Simulation summary

r²SCAN molecular dynamics run on oxygen-modified β-Si3N4(10-10) (formerly bare, 2 N substituted by 3 O, 3.0 per nm²), recoil ejection of Si from the surface, outward normal kick of 21.42 eV, Si site with 2 Si-N and 2 Si-O bonds to the surface, 0.88 Å down from the uppermost atom, 1.32 nm² surface cell at 0 K, one trajectory finished: kinetic energy of the Si along the normal (at 41.48 fs) = 4.06 eV, kinetic energy of the Si along the normal (at 52.23 fs) = 2.65 eV, kinetic energy of the Si along the normal (at 64.78 fs) = 1.82 eV, kinetic energy of the Si along the normal (at 81.27 fs) = 1.26 eV, kinetic energy of the Si along the normal (at 99.15 fs) = 1.03 eV